Simulation summary

Task: estimate the DFT-PBEsol result for LiRe2Al (P4mm).
Answer: incompressibility 173 GPa

Q: What does DFT-r2SCAN give for tetragonal LaCeO2 (P-4m2)?
A: The E_f is -2.90 eV/atom.

Q: What does r2SCAN with independent particles and HSE06's gap, where absorption reaches 1 per μm give for orthorhombic Sr6Ce2O9 (Cmcm) (gap: HSE06, wavelength: 589, thickness: 500) (remark: by direct transitions alone, 0.23 eV above the indirect gap)?
A: The E(α = 1 μm⁻¹) is 2.55 eV.

Q: What does HSEsol give for triclinic Cu11Hg6CdSn5BTe24 (P1)?
A: The E_f is -0.23 eV/atom.

Q: What does DFT-r2SCAN give for the (0001) surface of Er3Ni7B2 (P63/mmc)?
A: The adsorption energy of the undissociated CH4 molecule with the r²SCAN meta-GGA is -0.21 eV.

Task: estimate the r2SCAN+U result for orthorhombic Sr14Ni7O27 (Immm).
Answer: incompressibility 113 GPa

Q: What does DFT-r2SCAN give for monoclinic Nb3MnSb2 (P21/m) (remark: the magnetic order is undecided)?
A: The maximum atomic magnetic moment μ_max is 3.90 μ_B, the saturation magnetization is 0.00 T, the abs(P(E_F)) is 0.00 % and the min(E_non-FM) − E_FM is -3 meV per magnetic atom.

Task: estimate the DFT-r2SCAN result for Mg2Zn2Ta2O9 (P-3c1).
Answer: E_f -2.70 eV/atom

Task: estimate the DFT-r2SCAN result for a (101)-oriented surface of tetragonal Y3Ni8Ge8 (I4/mmm) (non-spin-polarized).
Answer: surface energy 1.32 J m-2

Q: What does r2SCAN+rVV10 give for a (110)-oriented surface of tetragonal SrPbTe2 (P4/mmm)?
A: The surface energy is 0.38 J m-2.

Task: estimate the a fit to the RPA's screening (on r2SCAN's bands) result for BiAsO4 (P21/m).
Answer: range-separation parameter 1.32 Å⁻¹

Q: What does DFT-r2SCAN give for a (101)-oriented surface of tetragonal TlAg16Ga7B8O32 (I-4)?
A: The surface energy is 0.52 J m-2.